With PBEsol, we obtain for Cs2Li2TiTe4 [P2] an a-axis length of 6.624 Å, a length of lattice vector b of 6.599 Å, a unit cell dimension c of 8.005 Å, a mass per unit volume of 4.368 g/cm^3, an average nearest-neighbour interatomic distance of 2.920 Å and an avg. distance from Li to its 4 NNs of 2.768 Å.

With BEEF-vdW, we obtain for a (100)-oriented CoPTe surface [Pmn2_1] (film thickness 9.0 Å) (remark: doubtful: it includes the strain energy of another functional's geometry) a surface energy σ of 0.98 J m-2.

Calculations on a 2D form of SnPt3S8 [P2/m] (1 layer thick) with r2SCAN (remark: doubtful: it includes the strain energy of another functional's geometry) yield an E_f of -0.48 eV atom⁻¹.

Calculations on neutral H at an interstitial site in Rb2NaScBr6 [I4/m] (30-atom supercell, elemental reference states) with PET-OMat-S (machine-learned potential) yield an E_f of 2.30 eV.

Calculations on the (10-10) surface of Nb3V3Pt2 [R32] (6.1 Å film) with r2SCAN yield a surface energy σ of 2.72 J m-2.

Calculations on Si substituting for Al in BaZn3Al4 [P4/mmm] (1 in 16) with r2SCAN yield a density of states within about 0.4 eV of the Fermi energy of 0.310 states/eV per atom.

With HSE06+D3, we obtain for a sheet of ZrTeS4 [P2/m] (2 layers) a calculated lowest direct bandgap of 1.741 eV.

With WC, we obtain for BaMgBi2O5 [Immm] an E_f of -2.03 eV atom⁻¹.

With vdW-DF3-opt1, we obtain for a substitutional Si impurity at the Bi site in La3CoBi [R-3m] (substitution level 1/7) a density of states within about 0.4 eV of the Fermi energy of 0.885 states/eV per atom.

Calculations on a sheet of Bi2SSeI2 [Pm] (3 layers) with LDA (remark: doubtful) yield an E_vac − E_VBM of 5.99 eV.

Calculations on Sn substituting for Al in Ta4NiAl [P4/mcc] (1 in 4) with HSE06 yield a substitution energy E_sub of 0.77 eV.

With r2SCAN, we obtain for a (11-20)-oriented ScTlGeCl6 surface [P312] (film thickness 6.7 Å) an E_vac − E_VBM of 7.33 eV.

Calculations on a neutral Sn-on-Si antisite (site 1 of 3) in Sn2Si3 [I-4m2] (in the silicon-rich limit, using a cell of 30 atoms) with HSE06 (remark: doubtful: it includes the strain energy of another functional's geometry) yield an E_f of -0.40 eV.

Calculations on the (11-20) surface of Rh2Co3Ni [P3m1] (5.1 Å film) with r2SCAN (remark: doubtful: it includes the strain energy of another functional's geometry) yield a surface energy σ of 2.35 J m-2.

Calculations on a neutral Ta-site vacancy (next to 1 Pd and 13 Ta) in Ta2Pd [P4/nmm] (in the tantalum-rich limit, using a cell of 24 atoms) with r2SCAN yield an E_f of 3.48 eV.

Calculations on a sheet of Sn2PtS5Se [Cm] (1 layer) with vdW-DF-C09 (remark: doubtful) yield an E_vac − E_VBM of 6.31 eV.

With PBEsol, we obtain for a neutral Sn-site vacancy in LaAg2Sn2 [I4/mmm] (25 atoms/cell) a density of states within about 0.4 eV of the Fermi energy of 0.386 states/eV per atom.

With r2SCAN, we obtain for a (100) surface slab of iridium oxide (IrO2) (roughly 9 Å in thickness, outermost O sites occupied by S) a density of states within about 0.2 eV of the Fermi energy of 0.512 states/eV per atom.

With r2SCAN, we obtain for Ba4PI5 [C2/m] an E_f of -2.03 eV atom⁻¹.

Calculations on the (100) surface of Pb3SnSe4 [I4/mmm] (9.1 Å film) with HSE06 (remark: doubtful: it includes the strain energy of another functional's geometry) yield a surface energy σ of 0.23 J m-2.

Calculations on a substitutional S impurity at the O site (site 4 of 6) in In2CrMnO6 [P1] (substitution level 1/18) with PBEsol+DMFT yield a maximum long-time d-shell magnetic moment in the paramagnetic phase of 3.914 μB and a highest instantaneous on-site magnetic moment of the d electrons of 3.987 μB.

With r2SCAN+D4, we obtain for a substitutional Bi impurity at the Hg site (site 1 of 2) in BeHg3S4 [I-42m] (substitution level 1/24) a calculated widest gap in the density of states around E_F of 0.952 eV and a calculated energy separation between the highest filled and lowest empty states of 0.000 eV.

With WC, we obtain for a (11-20)-oriented SrTiSb2 surface [R-3m] (film thickness 6.2 Å) a calculated bandgap energy of 0.00 eV.

Calculations on a substitutional Au impurity at the Hg site in AgHg2BS4 [Pmn2_1] (substitution level 1/8) with HSE06 (remark: doubtful: it includes the strain energy of another functional's geometry) yield a substitution energy E_sub of 1.36 eV.

Calculations on a substitutional Lu impurity at the Bi site in rhombohedral bismuth ferrite (substitution level 1/8) with PBEsol yield a calculated widest gap in the density of states around E_F of 0.832 eV and a calculated energy separation between the highest filled and lowest empty states of 0.832 eV.

With r2SCAN+rVV10, we obtain for the (100) surface of CuHg2BS4 [I-4] (13.6 Å film) an E_vac − E_VBM of 5.81 eV.

With PBEsol, we obtain for a (101)-oriented Hf2Ge surface [I4/mcm] (film thickness 6.1 Å) a surface energy σ of 2.21 J m-2.

Calculations on a neutral Fe-site vacancy in Ca3FeN3 [P6_3/m] (28 atoms/cell) with HSE06 yield a density of states within about 0.4 eV of the Fermi energy of 0.120 states/eV per atom, a total spin magnetic moment of the cell of 0.082 μB and a maximum site-projected spin moment of 2.128 μB.

Calculations on a (110)-oriented Rb2Co2NiS4 surface [Fmmm] (film thickness 7.3 Å) with vdW-DF2 (remark: doubtful: it includes the strain energy of another functional's geometry) yield a surface energy σ of 0.72 J m-2.

Calculations on a substitutional Ni impurity at the Co site (site 1 of 3) in Co6Pd [R-3m] (Ni doping level: 16.7%) with WC yield a density of states within about 0.4 eV of the Fermi energy of 1.139 states/eV per atom, a spin polarization around the Fermi energy of -68.54 %, a total spin magnetic moment of the cell of 9.435 μB and a maximum site-projected spin moment of 1.768 μB.

Calculations on a substitutional Br impurity at the Cl site (site 1 of 2) in Cs4AuHCl2 [P2/m] (substitution level 1/8) with HSE06 yield an a-axis length of 8.662 Å, a length of lattice vector b of 4.977 Å, a unit cell dimension c of 8.647 Å, an average bond length at the dopant site (6 nearest neighbors) of 3.686 Å and a relative change in volume per atom of 0.661 %.

Calculations on a (101)-oriented Ba5Mg4Ga surface [P4/mmm] (film thickness 8.1 Å) with HSEsol+SOC yield a calculated bandgap energy of 0.00 eV.